First-principles data

crystal & system & functional & remark & isotropic ⁶⁹Ga hyperfine coupling a [MHz] & axial ⁶⁹Ga hyperfine coupling b (A∥ = a + 2b) [MHz] \\
\hline
gallium nitride (GaN) & $\mathrm{N_{i}}$ center, charge +1, spin 1, about Cs symmetry, nucleus: Ga with 4 N at 1.92 to 1.95 Å, 4.58 Å from the atom with the most spin, mean of 2 alike & PBEsol on HSE06 geometries & the isotropic part lacks core polarization & 10.2 & 1.16 \\